Computed values

Compound & Case & Method & Remark & Result \\
\hline
gaseous W(vinyl)Cl5 & name: pentachloro(vinyl)tungsten & ωB97M-V//ωB97X-D3(BJ) & not checked against measurements; far from the other functionals & adiabatic electron affinity 4.08 eV; anion vertical detachment energy 4.30 eV \\
gaseous TeCl & name: tellurium monochloride & ωB97M-V//ωB97X-D3(BJ) & - & adiabatic electron affinity 2.30 eV \\
gaseous Si(CH2tBu)F3 & name: trifluoro(neopentyl)silane & r2SCAN-D4//ωB97X-D3(BJ) & this method's mean absolute error is over its lab check's limit; the ion is at best metastable; a dipole-bound anion wouldn't show in this basis & adiabatic electron affinity -0.67 eV \\
gaseous Zr(NH2)3(NMe2) & name: triamido(dimethylamido)zirconium & ωB97M-V//ωB97X-D3(BJ) & not checked against measurements; more diffuse functions might bind the anion more; the ion is at best metastable & adiabatic electron affinity -0.59 eV; anion vertical detachment energy 0.08 eV \\
gaseous SnH3(SiH3) & name: trihydrido(silyl)tin & CCSD(T)//ωB97X-D3(BJ) & not checked against measurements; the ion is at best metastable & adiabatic electron affinity -0.07 eV; anion vertical detachment energy 1.14 eV \\
gaseous HfF(NMe2)3 & name: tris(dimethylamido)fluorohafnium & ωB97M-V//ωB97X-D3(BJ) & not checked against measurements; the ion is at best metastable & adiabatic electron affinity -0.59 eV; anion vertical detachment energy 0.67 eV \\
gaseous NbS & name: niobium monosulfide & ωB97M-V//ωB97X-D3(BJ) & not checked against measurements; a ground state's spin is unsure; spin-contaminated & adiabatic electron affinity 1.28 eV; anion vertical detachment energy 1.31 eV \\
gaseous TaO(OH)3 & name: trihydroxooxotantalum & PBE0-D3(BJ)//ωB97X-D3(BJ) & not checked against measurements; the ion is at best metastable & adiabatic electron affinity -0.25 eV; anion vertical detachment energy 1.26 eV \\
gaseous C2F5Br & name: bromopentafluoroethane & r2SCAN-D4//ωB97X-D3(BJ) & not checked against measurements & adiabatic electron affinity 1.21 eV; anion vertical detachment energy 2.98 eV \\
gaseous AlMe(AsH3) & name: (arsine)(methyl)aluminium & PBE0-D3(BJ)//ωB97X-D3(BJ) & not checked against measurements; more diffuse functions might bind the anion more; the ion is at best metastable & adiabatic electron affinity 0.29 eV; anion vertical detachment energy 0.44 eV \\
gaseous MeCp & name: methylcyclopentadienyl radical & CCSD(T)//ωB97X-D3(BJ) & - & adiabatic electron affinity 1.66 eV \\
gaseous SiEt2 & name: diethylsilicon & r2SCAN-D4//ωB97X-D3(BJ) & this method's mean absolute error is over its lab check's limit & adiabatic electron affinity 0.77 eV \\
gaseous Si(OEt)2 & name: diethoxosilicon & ωB97M-V//ωB97X-D3(BJ) & not checked against measurements; more diffuse functions might bind the anion more; the ion is at best metastable & adiabatic electron affinity -0.31 eV; anion vertical detachment energy 0.00 eV \\
gaseous Ta(OH)3 & name: trihydroxotantalum & ωB97M-V//ωB97X-D3(BJ) & not checked against measurements; the ion is at best metastable & adiabatic electron affinity -0.11 eV; anion vertical detachment energy 0.64 eV \\
gaseous ZnCl(dmp) & name: chloro(3-dimethylaminopropyl)zinc & B2GP-PLYP-D3(BJ)//ωB97X-D3(BJ) & not checked against measurements; the ion is at best metastable; a dipole-bound anion wouldn't show in this basis & adiabatic electron affinity -0.27 eV \\
gaseous Ni(CO)3(NCMe) & name: (acetonitrile)tricarbonylnickel & B2GP-PLYP-D3(BJ)//ωB97X-D3(BJ) & not checked against measurements; the double hybrid and the other functionals disagree; spin-contaminated & adiabatic electron affinity (the anion is in loosely held pieces) 0.12 eV \\